When orthorhombic BaMg2Sn (space group Cmcm) is calculated with r²SCAN, the formation energy from the elements is -0.43 eV per atom. We ran r²SCAN on triclinic Cu5AlO4 (space group P-1) and found that its formation energy from the elements is -1.18 eV per atom. When monoclinic InRuO4 (space group P2/c) is calculated with r²SCAN, the formation energy from the elements is -1.37 eV per atom. When triclinic Ca2SnSiTe6 (space group P-1) is calculated with r²SCAN, the formation energy from the elements is -0.81 eV per atom. We ran r2SCAN+U on CuZnV2O6 (space group C2) and found that its formation energy from the elements is -1.98 eV per atom. We ran r²SCAN on monoclinic Au2Hf2O5 (space group P2/m) and found that its formation energy from the elements is -2.49 eV per atom. We ran r2SCAN+rVV10 on orthorhombic MnIrGe (space group Pnma) and found that its formation energy from the elements is -0.41 eV per atom. We ran r²SCAN on Ba3LaCuAs4 (space group P21/m) and found that its formation energy from the elements is -1.21 eV per atom. We ran r²SCAN on tetragonal CoGa4Al (space group I4/mcm) and found that its formation energy from the elements is -0.14 eV per atom. We ran r²SCAN on tetragonal Nb3Pd4C3 (space group I4/mmm) and found that its formation energy from the elements is -0.24 eV per atom. We ran r²SCAN on monoclinic Mg4In2O6(O2) (space group Cm) and found that its formation energy from the elements is -2.24 eV per atom. When K2O (space group I41/amd) is calculated with r²SCAN, the formation energy from the elements is -1.08 eV per atom. Measurements on K2O (anti-fluorite, Fm-3m) find a formation enthalpy of -86.4 kcal/mol (298 K). We ran r²SCAN on trigonal Na4Mn2Sc3RhO10 (space group P3m1) and found that its formation energy from the elements is -2.51 eV per atom. We ran r2SCAN+U on monoclinic MgAl4V3B4O16 (space group P21/m) and found that its formation energy from the elements is -2.88 eV per atom. We ran r²SCAN on trigonal Cu6In (space group P3m1) and found that its formation energy from the elements is 0.00 eV per atom. We ran r²SCAN on orthorhombic Sc6Ni12Cu6Ga14Ge (space group Pmm2) and found that its formation energy from the elements is -0.49 eV per atom. When MnRuO4 (space group I41md) is calculated with r2SCAN+U, the formation energy from the elements is -1.57 eV per atom. We ran r²SCAN on orthorhombic LiMn2Pd3 (space group Pmma) and found that its formation energy from the elements is -0.51 eV per atom. When monoclinic CuInZrTe4 (space group P2/m) is calculated with r2SCAN+rVV10, the formation energy from the elements is -0.57 eV per atom. When hexagonal ScAlZrSe5 (space group P63mc) is calculated with r2SCAN+rVV10, the formation energy from the elements is -1.40 eV per atom. We ran r2SCAN+rVV10 on orthorhombic SrPrCuSe3 (space group Pnma) and found that its formation energy from the elements is -1.78 eV per atom. We ran r2SCAN+rVV10 on PtO(NO3)2 (space group I-4) and found that its formation energy from the elements is -0.26 eV per atom. We ran r²SCAN on monoclinic Cr5S6 (space group C2/m) and found that its formation energy from the elements is -0.97 eV per atom. When orthorhombic LaNbS4 (space group Fmm2) is calculated with r2SCAN+rVV10, the formation energy from the elements is -1.43 eV per atom.